Computed values

formula	case	theory	remark	isotropic hyperfine interaction with the ²⁹Si nucleus [MHz]	b(²⁹Si) (A∥ = a + 2b) [MHz]
Si-I	interstitial Mn atom next to an Au substitutional, charge -1, spin 5/2, about C3v symmetry, nucleus: Si with 4 Si at 2.36 Å, 4.51 Å from the atom with the most spin, mean of 3 alike	PBEsol on HSE06 geometries	not a gapped ground state in this method; sensitive to the k-mesh; the isotropic part lacks core polarization	-3.25	-0.17
4H-SiC	C interstitial next to a C antisite on the Si site, 4H polytype, charge +1, spin 1/2, on the quasi-cubic site of Si, about Cs symmetry, nucleus: Si with 4 C at 1.87 to 1.89 Å, 2.75 Å from the atom with the most spin, mean of 2 alike	r2SCAN on HSE06 geometries	the isotropic part lacks core polarization	-61.8	-4.90
beta-Si₃N₄	Si antisite on the N site next to a substitutional Al impurity at the Si site, charge +1, spin 1/2, on the N site with 3 Si at a mean 1.73 Å, about C1 symmetry, nucleus: Si with 3 N at 1.71 to 1.73 Å and 1 Si at 2.21 Å, 2.21 Å from the atom with the most spin	PBEsol on HSE06 geometries	this charge is never the stable one; the isotropic part lacks core polarization	-20.6	-4.08